First-principles data

Q: What does r²SCAN+D3(BJ) give for chalcopyrite CuBSe2 in I-42d (+1% biaxial strain in the (001) plane)?
A: The total (electronic + ionic) dielectric constant is 9.8.

Task: estimate the DFT-PBEsol result for PbSrNa2Cl6 in R3.
Answer: total (electronic + ionic) dielectric constant 8.1

Q: What does DFT-PBEsol give for AcCsSe2 in P6_3/mmc?
A: The total (electronic + ionic) dielectric constant is 11.8.

Task: estimate the r²SCAN+D3(BJ)-ATM result for HgHfCl6 in R-3 (+4.5% uniaxial strain along [0001]).
Answer: total (electronic + ionic) dielectric constant 20.2

Task: estimate the DFT-r2SCAN result for ZnCdGeSe4 in I-4 (-1.2% uniaxial strain along [100]).
Answer: total (electronic + ionic) dielectric constant 10.2

Task: estimate the r²SCAN+D3(BJ)-ATM result for BaInO6I in P312.
Answer: total (electronic + ionic) dielectric constant 9.4

Q: What does DFT-PBEsol give for InS in Pnnm (-4.5% biaxial strain in the (010) plane) (remark: doubtful: it relaxed to a cell whose proportions differ from the given one's by over 8%)?
A: The total (electronic + ionic) dielectric constant is 25.6.

Measurements on unstrained Ga2O3 (C2/m) find a static permittivity of 10 (approximate).
Task: estimate the DFT-r2SCAN result for monoclinic Ga2O3 (-2% biaxial strain in the (001) plane).
Answer: total (electronic + ionic) dielectric constant 10.8

Task: estimate the r²SCAN+D4 result for Ga2InAg3O6 in C2/m (remark: doubtful).
Answer: total (electronic + ionic) dielectric constant 10.0

Q: What does DFT-r2SCAN give for Ga2ZnSeSTe2 in P1 (-1% biaxial strain in the (100) plane)?
A: The total (electronic + ionic) dielectric constant is 10.7.

Task: estimate the DFT-r2SCAN result for RbCsTe in P4/nmm (-1.5% biaxial strain in the (001) plane).
Answer: total (electronic + ionic) dielectric constant 5.6

Q: What does DFT-r2SCAN give for CdNaCsO2 in C2/m?
A: The total (electronic + ionic) dielectric constant is 11.6.

Q: What does DFT-r2SCAN give for Zn4S3Se in P-4m2 (at 8 GPa)?
A: The total (electronic + ionic) dielectric constant is 7.9.

Q: What does DFT-PBEsol give for In2Cd4ZnS8 in I-4m2 (remark: doubtful)?
A: The total (electronic + ionic) dielectric constant is 10.3.

Q: What does DFT-PBEsol give for PbSnAu2Ag2O4 in C2 (+0.5% biaxial strain in the (001) plane) (remark: doubtful)?
A: The total (electronic + ionic) dielectric constant is 15.8.

Task: estimate the DFT-PBEsol result for TaBiBa2O6 in R-3 (at 5 GPa).
Answer: total (electronic + ionic) dielectric constant 59.7

Q: What does DFT (LDA) give for CuKCl2 in R-3m (+2% biaxial strain in the (0001) plane)?
A: The total (electronic + ionic) dielectric constant is 3.4.

Task: estimate the DFT-r2SCAN result for SnMg2GeN4 in Pc.
Answer: total (electronic + ionic) dielectric constant 9.2

Q: What does r²SCAN+D4 give for Sr2SiO4 in Fddd?
A: The total (electronic + ionic) dielectric constant is 8.1.

Experimentally, GaN (hexagonal, P63mc) at ambient pressure has a static permittivity of 9 (298 K).
Q: What does DFT-PBEsol give for GaN in R3m (at 5 GPa)?
A: The total (electronic + ionic) dielectric constant is 10.1.

Task: estimate the r²SCAN+D3(BJ)-ATM result for NbGaSr2O6 in Fm-3m.
Answer: total (electronic + ionic) dielectric constant 33.1

Task: estimate the DFT-PBEsol result for Hf2N2S in I4/mmm.
Answer: total (electronic + ionic) dielectric constant 15.7

Task: estimate the DFT-r2SCAN result for K2NiF4-type Ca2SiO4 in I4/mmm (+1% biaxial strain in the (100) plane).
Answer: total (electronic + ionic) dielectric constant 15.6

Task: estimate the DFT-PBEsol result for AlAg2NaCl6 in R3.
Answer: total (electronic + ionic) dielectric constant 9.4

Task: estimate the N12 result for SrBaLi2As2 in P-3m1 (remark: doubtful).
Answer: total (electronic + ionic) dielectric constant 32.6

Q: What does DFT-r2SCAN give for Zn2HgCdS4 in Cm (+1.5% uniaxial strain along [010], other dimensions held)?
A: The total (electronic + ionic) dielectric constant is 11.5.

Task: estimate the r²SCAN+D3(BJ) result for Al3InAsSb3 in Cm (remark: doubtful).
Answer: total (electronic + ionic) dielectric constant 12.5

Q: What does DFT-r2SCAN give for CsClF6 in R-3 (+0.8% biaxial strain in the (0001) plane)?
A: The total (electronic + ionic) dielectric constant is 8.7.

Q: What does DFT-PBEsol give for ZrHf2Sr2O8 in C2/m?
A: The total (electronic + ionic) dielectric constant is 15.6.

Q: What does DFT-PBEsol give for Zn2Be3S3Se2 in R3m?
A: The total (electronic + ionic) dielectric constant is 8.7.

Task: estimate the r²SCAN+D3(BJ)-ATM result for TaRbF6 in Fm-3m.
Answer: total (electronic + ionic) dielectric constant 3.4

Task: estimate the DFT-r2SCAN result for Be3CdS3Se in Pmm2.
Answer: total (electronic + ionic) dielectric constant 8.3